Calculated properties

NaGaGeO₄ (I4̄, #82), neutral Ge monovacancy, 35-atom simulation cell, with respect to the elemental phases by r2SCAN+D3(BJ) -> E_f 11.7 eV
Au₄InP₁₀ (R3m, #160), neutral N interstitial, 30-atom simulation cell, with respect to the elemental phases by DFT (PBEsol) -> E_f 1.5 eV
ScZr₄Ni₅Sn₅ (R3m, #160), neutral Sn monovacancy (site 3 of 5), 45-atom simulation cell, with respect to the elemental phases by r2SCAN+rVV10 -> E_f 5.0 eV
CaPd6Cu6 (C2/m), neutral Pd vacancy (site 1 of 3), 26-atom cell, from the pure elements by SevenNet-l3i5 (machine-learned potential) -> E_f 1.0 eV
YNbSn (P4/nmm), neutral Y interstitial, 24-atom cell, from the pure elements by SCAN+rVV10 (remark: doubtful: it includes the strain energy of another functional's geometry) -> E_f 3.3 eV
Ti6CuZn (P4/mmm), neutral Ti vacancy (next to 8 Ti and 4 Zn), 32-atom cell, from the pure elements by BEEF-vdW (remark: doubtful: it includes the strain energy of another functional's geometry) -> E_f 2.0 eV
AlB2P2As (Cmc21), neutral B-on-As antisite, 72-atom cell, from the pure elements by r2SCAN+D3(BJ) (remark: doubtful: it includes the strain energy of another functional's geometry) -> E_f 2.3 eV
ZrTi3Fe4 (P4/mmm), neutral Ti vacancy (site 3 of 3), 32-atom cell, from the pure elements by r2SCAN-L (remark: doubtful: it includes the strain energy of another functional's geometry) -> E_f 4.1 eV
Ca₃Lu₄O₉ (R3, #146), neutral Lu monovacancy (site 4 of 4), 32-atom simulation cell, with respect to the elemental phases by HSE06 hybrid DFT (remark: doubtful: it includes the strain energy of another functional's geometry) -> E_f 14.6 eV
Pt3SnSeS7 (Cm), neutral Pt vacancy (site 1 of 3), 24-atom cell, from the pure elements by PET-MAD-S 1.6+D3(BJ) (machine-learned potential) -> E_f 4.0 eV
Ni (Fm3̄m, #225), neutral H interstitial, 27-atom simulation cell, with respect to the elemental phases by DFT (PBEsol) -> E_f -0.1 eV
Ga₃Al₂B₃P₈ (P222, #16), neutral B antisite on the Al site, 32-atom simulation cell, with respect to the elemental phases by vdW-DF2 (remark: doubtful: it includes the strain energy of another functional's geometry) -> E_f 0.7 eV
V₃Zn₂N (P4₁32, #213), neutral O interstitial, 24-atom simulation cell, with respect to the elemental phases by LAK (remark: doubtful: it includes the strain energy of another functional's geometry) -> E_f 0.1 eV
Hf₂Rh₆C (Fm3̄m, #225), neutral C monovacancy, 36-atom simulation cell, with respect to the elemental phases by r2SCAN meta-GGA -> E_f 0.5 eV
AgZn₇Ga₄ (P3̄m1, #164), neutral Zn monovacancy (site 2 of 4), 48-atom simulation cell, with respect to the elemental phases by PET-MAD-S 1.6 (machine-learned potential) (remark: doubtful: it relaxed to a cell whose proportions differ from the given one's by over 8%) -> E_f 0.2 eV
Sc2AsSb (P63/mmc), neutral Sb vacancy, 32-atom cell, from the pure elements by r2SCAN meta-GGA -> E_f 3.1 eV
TaRuSi (Pnma, #62), neutral Ru antisite on the Ta site, 24-atom simulation cell, with respect to the elemental phases by DFT (PBEsol) -> E_f 0.8 eV
SrNiSn₂Ge (I4mm, #107), neutral Sr monovacancy, 25-atom simulation cell, with respect to the elemental phases by HSE06 hybrid DFT (remark: doubtful: it includes the strain energy of another functional's geometry) -> E_f 2.9 eV
Ba₂PdAg₃Sb₄ (P4̄m2, #115), neutral H interstitial, 30-atom simulation cell, with respect to the elemental phases by DFT (PBEsol) -> E_f 0.2 eV
In₆Al₂P₇Sb (R3m, #160), neutral P antisite on the In site (site 4 of 6), 48-atom simulation cell, with respect to the elemental phases by SCAN+rVV10 (remark: doubtful: it includes the strain energy of another functional's geometry) -> E_f 1.1 eV
La₈SnBi₃Te₄ (R3̄m, #166), neutral La monovacancy (next to 3 Bi and 3 Te), 32-atom simulation cell, with respect to the elemental phases by r2SCAN+rVV10 -> E_f 3.0 eV
PuReB₂ (Pnma, #62), neutral Re antisite on the Pu site, 32-atom simulation cell, with respect to the elemental phases by SevenNet-0 (machine-learned potential) -> E_f 2.1 eV
Hg₆ZnSe₃Te₄ (Cm, #8), neutral Se self-interstitial, 42-atom simulation cell, with respect to the elemental phases by r2SCAN meta-GGA (remark: doubtful: it includes the strain energy of another functional's geometry) -> E_f 1.1 eV
Mn₂SCl₂ (C2/m, #12), neutral S monovacancy, 30-atom simulation cell, with respect to the elemental phases by rVV10 -> E_f 3.6 eV
orthorhombic La₂CoO₄, neutral O monovacancy (6-fold site), 28-atom simulation cell, with respect to the elemental phases by r2SCAN meta-GGA -> E_f 4.4 eV
Sc₈C₃NS₃ (R3̄m, #166), neutral C antisite on the S site, 30-atom simulation cell, with respect to the elemental phases by DFT-LDA (remark: doubtful: it includes the strain energy of another functional's geometry) -> E_f 4.9 eV
VWCr₂ (Fm3̄m, #225), neutral vanadium monovacancy, 32-atom simulation cell, with respect to the elemental phases by OFR2 -> E_f 4.6 eV
Nb₄GaS₈ (F4̄3m, #216), neutral S monovacancy (4-fold site), 26-atom simulation cell, with respect to the elemental phases by DFT-LDA (remark: doubtful: it includes the strain energy of another functional's geometry) -> E_f 3.6 eV
In₂AlPAs₂ (P3̄m1, #164), neutral As monovacancy, 24-atom simulation cell, with respect to the elemental phases by optB88-vdW (remark: doubtful: it includes the strain energy of another functional's geometry) -> E_f 0.5 eV
Zr2Ti4MoN7 (P-1), neutral Ti vacancy (site 2 of 2), 42-atom cell, from the pure elements by r2SCAN meta-GGA -> E_f 2.5 eV
Hf₂Zr₂CN₃ (R3̄m, #166), neutral N antisite on the C site, 32-atom simulation cell, with respect to the elemental phases by r2SCAN meta-GGA (remark: doubtful) -> E_f -1.7 eV
Ba2Au3Ge (Pmm2), neutral Ge-on-Au antisite (next to 1 Au and 2 Ge), 24-atom cell, from the pure elements by HSE06 hybrid DFT (remark: doubtful: it includes the strain energy of another functional's geometry) -> E_f 0.3 eV